DFT results

FrPu2Cl7 in Cmmm | r²SCAN+U | francium electric field gradient (Vzz): -9.73 ×10²¹ V/m² | EFG asymmetry parameter η at the Fr site: 0.72
TbGa6 in P4/nbm | r2SCAN meta-GGA | plasma frequency ωp: 4.54 eV | vF,rms: 10.8 ×10⁵ m/s | resistivity–mean free path product (ρλ): 27.2 ×10⁻¹⁶ Ω m² | plasma frequency along the direction where it is lowest: 2.79 eV | max. plasma freq.: 5.20 eV | figure of merit ρλ along the optimal transport axis: 21.4 ×10⁻¹⁶ Ω m²